Calculated properties

Compound  Space group  Theory  Remark  Magnetic moment per atom [Bohr magnetons per atom]
Mg4PoSe3  P-3m1  r2SCAN meta-GGA  -  0.00
Al7Ga5Cu12S24  P1  r2SCAN meta-GGA  -  0.00
Sn4Al7Mg4Na15O30  P1  r2SCAN meta-GGA  -  0.00
Sn4PbO10  P4_2/mnm  r2SCAN+rVV10  -  0.00
Sc2CuKS4  Cmcm  HSE06 hybrid DFT  -  0.00
Zn3K14As6O  R-3  r2SCAN+rVV10  -  0.00
CrNi2  C2/m  r2SCAN meta-GGA  -  0.24
W2ScB4  Immm  r2SCAN meta-GGA  -  0.00
MgSmSi  Pnma  r2SCAN meta-GGA  4f moments left out; the magnetic order is undecided  0.19
GaLa2OBrF  Cmcm  r2SCAN+rVV10  the magnetic order is undecided  0.05
Cu5AgGe5BO18  P1  r2SCAN+U  the magnetic order is undecided  0.03
CaAlGeN3  Cc  r2SCAN meta-GGA  -  0.00
ReWC  P6_3mc  r2SCAN meta-GGA  -  0.00
GaPt2Ir2K2As3  C2  r2SCAN meta-GGA  -  0.00
Li2Te·2H2O  Cmmm  r2SCAN+rVV10  -  0.00
VCr2BO6  Pnma  r2SCAN meta-GGA  -  0.00